Calculated properties

[optB88-vdW//rev-vdW-DF2] Ir(MeCp)(chd) adsorbed on Ir(111), chd: 1,3-cyclohexadiene (remark: the same calculation in rev-vdW-DF2 missed its lab check): adsorption energy (negative if bound) = -1.26 eV, formation energy (against Ir(s), CH4(g) and H2(g)) = 12.32 eV
[r2SCAN with semicore states] amorphous In-Ga-Zn oxide (In:Ga:Zn = 1:2:1), O atom (bonded to 1 In and 2 Ga at 1.80 to 2.16 Å), defect-free, quenched sample 4 (remark: such values missed their lab check; a learned potential made the glass): quadrupole coupling C_Q of ¹⁷O = 6.38 MHz
[HSE06 hybrid DFT] ferroelectric NbLiO3, nickel substituting for lithium (Ni_Li), chemical potentials referenced to the elemental phases (remark: a hybrid suits this metal reservoir poorly; not checked against measurements): formation energy with Fermi level in mid gap = 0.91 eV, most stable charge with Fermi level in mid gap = 1 e, formation energy with Fermi level at valence band top (charge +3) = -4.34 eV, formation energy with Fermi level at valence band top (charge +2) = -3.03 eV, formation energy with Fermi level at valence band top (charge +1) = -1.71 eV, formation energy with Fermi level at valence band top (charge 0) = 2.93 eV
[ωB97M-V//ωB97X-D3(BJ)] gas-phase dissociative ionization e⁻ + Ga(Me-amd) → Ga⁺ + Me-amd + 2 e⁻, Me-amd: N,N'-dimethylacetamidinato (remark: not checked against measurements): thermochemical threshold energy at 0 K = 9.52 eV
[r2SCAN+rVV10 on rescaled rev-vdW-DF2 geometries] Si-terminated Mo3Si(110) with one Si atom in the surface plane replaced by S (remark: the same calculation in rev-vdW-DF2 missed its lab check on pure metals): substitution energy (S taken from gaseous H2S minus H2, Si returned to solid Si) = -0.98 eV, segregation energy (from the like site 3.2 Å deep, negative if this site is favored) = -3.43 eV
[LAK] Ni2SrGe (space group P63/mmc), relaxed using the r2SCAN functional: ballistic conductance per area (across the (0001) plane) = 0.191 ×10¹⁵ S/m², ballistic conductance per area (across the (10-10) plane) = 0.864 ×10¹⁵ S/m², ballistic conductance per area (across the (11-20) plane) = 0.856 ×10¹⁵ S/m², ballistic conductance per area (across the (10-11) plane) = 0.820 ×10¹⁵ S/m²
[rev-vdW-DF2//r2SCAN+rVV10] clean Ge(001)-2×1, reaction SiH2(g) → SiH2* (addition to dangling bonds; the Si atom bridges the two sites) at the two atoms of one dimer (bare Ge and bare Ge), 2.56 nm² cell (remark: not checked against measurements; a structure isn't fully relaxed): reaction energy (from the separated reactants to the product) = -2.64 eV
[transition-state theory on rev-vdW-DF2//r2SCAN+rVV10] H-covered GaP(001)-2×2, reaction In(CH3)3(g) + H* → In(CH3)2* + CH4(g) (exchange with a surface group; the molecule's C atom bonds to the surface group's H atom, and the rest of the molecule stays on the surface) at a surface P atom, 1 H atom per dimer, A_cell = 1.18 nm² (remark: not checked against measurements): log10 of the rate of crossing the barrier in s⁻¹ (from the gas at 1 Torr, per free site, 400 °C) = 0.2, log10 of the rate of crossing the barrier in s⁻¹ (from the gas at 1 Torr, per free site, 550 °C) = 0.2, log10 of the rate of crossing the barrier in s⁻¹ (from the gas at 1 Torr, per free site, 700 °C) = 0.2, log10 of the rate constant of crossing the barrier in s⁻¹ (from the adsorbed state, 400 °C) = 7.0, log10 of the rate constant of crossing the barrier in s⁻¹ (from the adsorbed state, 550 °C) = 8.0, log10 of the rate constant of crossing the barrier in s⁻¹ (from the adsorbed state, 700 °C) = 8.7
[r2SCAN+rVV10] 2×1-reconstructed (100) face of silicon with each row consisting of identically oriented NH2–Si–Si–H dimers, band of the wag of NH2 bonded to Si (mixed with the Si-N stretch of NH2 bonded to Si; the lower in wavenumber of 2 such; one mode per cell) at the reacting site after the step N-H* + MoO2Cl2 → N-MoO2Cl* + HCl, cell covering 1.2 square nanometres (remark: the product may have lower forms): harmonic wavenumber = 468 cm-1, harmonic wavenumber with D in place of H = 373 cm-1
[rev-vdW-DF2//r2SCAN+rVV10] a-Si3N4 with 4.3 NH2/nm² and 4.3 NH/nm², reaction butanal → C4H8O* (in which the surface's Si-N bond parts), cell footprint 1.16 nm² (remark: not checked against measurements; its edge-sharing tetrahedra may be unusually reactive; one patch of a glass that a learned potential made; the slab has a lower form): reaction energy (from the separated reactants to the adsorbed products) = -1.47 eV
[r2SCAN meta-GGA] InGaZnO4 with an amorphous structure, Ga atom (bonded to 5 O; 2.89 Å from the defect) at interstitial H (charge +1; as a hydroxyl; nearest metals Ga at 2.4 Å, Zn at 2.4 Å, Zn at 2.5 Å, Zn at 2.8 Å and Ga at 2.9 Å) (remark: not checked against measurements; a learned potential made the glass; without the cell's charged background, about 0.2 eV higher per unit of positive charge; with the core hole its sign may differ): initial-state Ga 1s binding-energy shift (relative to its element's mean in the defect-free film) = -0.51 eV, initial-state Ga 1s binding-energy shift (relative to the same atom without the defect) = 0.03 eV
[ωB97M(2)//PBE0-D3(BJ)] gaseous Ni(dmamp)2, dmamp: 1-dimethylamino-2-methyl-2-propoxo (remark: a ground state's spin is unsure): energy of the triplet relative to the singlet = 71.0 kJ/mol
[harmonic transition-state theory on r2SCAN+rVV10//rev-vdW-DF2] elementary step *AlBr + *H → *Al + *HBr on the Al-terminated (110) surface of Al3Ta (remark: the same calculation in rev-vdW-DF2 missed its lab check on barriers; the surface itself rearranges; only an estimate, as no saddle converged): log10 of the forward rate constant in s⁻¹ (200 °C, per site at unit coverages) = 2.2, log10 of the forward rate constant in s⁻¹ (300 °C, per site at unit coverages) = 4.4, log10 of the forward rate constant in s⁻¹ (400 °C, per site at unit coverages) = 6.0
[r2SCAN+rVV10//rev-vdW-DF2] SiH3Cl adspecies on the Si-terminated (011) surface of IrSi (cell axes b < a < c) (remark: the same calculation in rev-vdW-DF2 missed its lab check; some starts fell apart, so it may be short-lived): adsorption energy (negative if bound) = -0.46 eV, formation energy (against SiH4(g), HCl(g) and H2(g)) = -1.25 eV
[RPBE on r2SCAN+rVV10 geometries] one Na adatom on freestanding perfect 1H-MoS2 monolayer with the in-plane lattice expanded by 2% biaxially (remark: not checked against measurements): barrier to pass through the sheet from where it lands = 6.93 eV
[r2SCAN+rVV10 on r2SCAN geometries] NbC (space group Fm-3m), cleavage on the (211) plane, a cut that shares one atomic plane's atoms between the two sides, with C outermost on one side and Nb on the other (remark: not checked against measurements; r2SCAN probably overstates the clean faces' magnetism; this cut was chosen for its relaxed work, and a flat one may break fewer bonds): rigid work of separation (both faces together, unrelaxed) = 9.01 J/m², peak traction (in rigid separation, estimated at r2SCAN's peak opening) = 55.2 GPa
[RPBE] a 2-atom Ir cluster on bare NiSi(010), in the setting Pnma, whose b is the shortest axis, lowest form found, including any reaction with the surface (remark: the same calculation in r2SCAN+rVV10 missed its lab check; may include a change of the surface itself; it reacts with the surface, and a lower structure may well be missing; the thin slab distorts; the surface is metastable, as it has a lower form): binding energy per atom against isolated adatoms (positive if bound) = 0.14 eV, energy per atom relative to the bulk metal = -0.68 eV, binding energy per atom against free atoms (positive if bound) = 7.21 eV
[r2SCAN meta-GGA] anatase (TiO2), yttrium substituting for titanium (Y_Ti), minimum-energy configuration at every charge state (remark: not checked against measurements): lowest principal value of the elastic dipole (positive if it expands the crystal) (charge -1, Fermi level at the valence band top) = 16.9 eV, middle principal value of the elastic dipole (positive if it expands the crystal) (charge -1, Fermi level at the valence band top) = 20.7 eV, highest principal value of the elastic dipole (positive if it expands the crystal) (charge -1, Fermi level at the valence band top) = 20.7 eV
[r2SCAN meta-GGA] amorphous InGaZnO_x (In/Ga/Zn molar ratio 2/1/3), O atom (bonded to 2 In and 2 Zn; 2.74 Å from the defect) at an O vacancy holding two H (charge 0; as two H on metals; the missing O was bonded to 1 In and 2 Zn; nearest metals Zn at 2.2 Å, In at 2.2 Å, Zn at 2.4 Å, In at 2.9 Å and Zn at 3.2 Å) (remark: such values missed their lab check; a learned potential made the glass): quadrupole coupling C_Q of ¹⁷O = 3.10 MHz, field-gradient asymmetry η = 0.60
[B2GP-PLYP-D3(BJ)//ωB97X-D3(BJ)] the gas-phase dissociative electron attachment e⁻ + WO2I → WOI + O⁻ (remark: not checked against measurements): thermochemical threshold energy at 0 K = 5.95 eV
[r2SCAN+rVV10] amorphous ZrO2, reaction Zr-O + H2O → Zr-OH + H-O of one molecule with one Zr-O bond, at one 2.01 Å bond picked for a low transition state, with the attacked Zr bonded to 7 O, and the leaving O to 2 Zr at an angle of 150° to the bond (remark: not checked against measurements; a learned potential made the glass; other bonds change too; the search is unsure in glasses with a metal): energy of the molecule beside the bond before it reacts (relative to the free gas and the empty glass) = -0.53 eV
[rev-vdW-DF2//r2SCAN+rVV10] amorphous Al2O3 surface bearing 7.2 OH groups per nm², inhibitor layer of butylphosphonic acid (bound by BuPO3H2 + OH* → PC4H10O3* + H2O), cell footprint 1.11 nm² (remark: r2SCAN+rVV10 missed its lab check on layers' densities and losses; one patch of a glass that a learned potential made; the slab has a lower form): reaction energy per added molecule (from 0 to 0.9 per nm²) = -1.55 eV, reaction energy per added molecule (from 0.9 to 1.8 per nm²) = -1.32 eV, reaction energy per added molecule (from 1.8 to 2.7 per nm²) = -1.09 eV, reaction energy per added molecule (from 2.7 to 3.6 per nm²) = -0.59 eV, reaction energy per added molecule (from 3.6 to 4.5 per nm²) = -0.81 eV, reaction energy per added molecule (from 4.5 to 5.4 per nm²) = -0.94 eV
[DFT (PBEsol)] wurtzite GaN co-doped with Be on 2.08% of cation sites and O on 2.08% of anion sites, no applied stress, one SQS realization with cell contents Ga47BeN47O (remark: not checked against measurements): lattice constant a = 3.177 Å, lattice constant c = 5.173 Å
[RPBE//r2SCAN+rVV10] otherwise Cl-covered Si(001)-2×1, reaction Cl* + H* → HCl(g) (recombinative desorption) at the two atoms of one dimer (Ge-Cl and Ge-H), 2.36 nm² cell (remark: r2SCAN+rVV10 missed its lab check on barriers): activation barrier = 1.48 eV, reverse barrier (from the adsorbed products) = 0.16 eV, overall barrier (largest rise from any state to a later one, desorption included) = 1.48 eV